m-zirconia, tellurium atom occupying an oxygen lattice site, O site in a shell of 3 Zr, mean radius 2.09 Å, charge states 0 and -1 with net moments of 0 μB and 1 μB respectively
functional: r2SCAN meta-GGA
remark: the host also self-traps holes; such values missed their lab check
emission FWHM at 0 K for hole capture in charge state -1: 0.48 eV

α-quartz silica in P3221, complex of the oxygen self-interstitial and the oxygen self-interstitial, charge +1, C1 but nearly C2 symmetry, atom: the other of the defect's two O, with 1 O as neighbours
functional: r2SCAN meta-GGA
Einstein frequency along the stiffest axis (all other atoms fixed): 1213 cm-1
middle principal Einstein frequency of the atom with the rest of the lattice held fixed: 423 cm-1
single-atom vibrational frequency in the softest direction with all other atoms frozen: 212 cm-1